First-principles data

| Formula | Symmetry | Method | Remark | ΔH$_{f}$ [eV atom⁻¹] | experimental value |
|---|---|---|---|---|---|
| chromium niobate (CrNbO$_{4}$) | Cmmm, orthorhombic | r2SCAN meta-GGA | doubtful: it includes the strain energy of another functional's geometry | -2.60 | - |
| EuRhAl4 | Pmma | PBE+U | - | -0.59 | - |
| W$_{3}$Si | P4$_{2}$/nbc, tetragonal | DFT (PBEsol) | - | -0.09 | - |
| tetramanganese nitride (Mn$_{4}$N) | P-43m, cubic | DFT-LDA | doubtful: it includes the strain energy of another functional's geometry | 0.04 | Mn4N (Pm-3m): formation enthalpy = -31.2 kcal/mol (298 K) |
| Pb$_{2}$SbNbO$_{6}$ | Amm2, orthorhombic | r2SCAN meta-GGA | doubtful: it includes the strain energy of another functional's geometry | -1.77 | - |
| KAgCl2 | P4/mmm | PET-OMat-S (machine-learned potential) | - | -1.27 | - |
| HZO (HfZrO$_{4}$) | P-4m2, tetragonal | r2SCAN meta-GGA | doubtful: it includes the strain energy of another functional's geometry | -3.72 | - |
| Pb$_{2}$HfZrO$_{6}$ | P4/mmm, tetragonal | DFT-LDA | - | -2.96 | - |
| CoNiGe | P3m1, trigonal | PET-OMat-S (machine-learned potential) | - | -0.18 | - |
| Pt$_{5}$B$_{4}$ | P6$_{3}$/mmc, hexagonal | PET-OMat-S (machine-learned potential) | - | -0.07 | - |
| PbGe | P63/mmc | DFT (PBEsol) | - | 0.27 | - |
| In$_{8}$N$_{5}$P$_{3}$ | P3m1, trigonal | DFT (PBEsol) | doubtful: it includes the strain energy of another functional's geometry | 0.07 | - |